First-principles data

compound & symmetry & theory & largest atomic moment [μB] & magnetisation [T] & lead of parallel spins over the best other order [meV per magnetic atom] \\
\hline
tetragonal Cl4 Mn1 Tl2 & I4/mmm, #139 & r2SCAN+rVV10 & 4.34 & 0.00 & -61 \\